Computed values

Experimentally, TaC (Fm-3m) has a bulk modulus of 330 GPa. Calculations on rocksalt TaC (Fm$\bar{3}$m) with GGA-PBEsol yield a bulk modulus of 347 GPa.
Calculations on CrF$_3$ (R$\bar{3}$c) (+3.6% equibiaxial strain in (0001), other strain components zero) with SevenNet-l3i5 (machine-learned potential) yield a strain-induced change in total energy of 5.847 meV atom⁻¹ and an average of the two in-plane principal stresses (tension taken as positive) of 2.013 GPa.
With GGA-PBEsol, we obtain for LiSr$_4$Mg (I422) a mean atomic volume of 42.6 Å^3/atom.
Calculations on GeSi$_9$ (I$\bar{4}$) with r²SCAN yield a ΔE$_f$ of 0.00 eV per atom.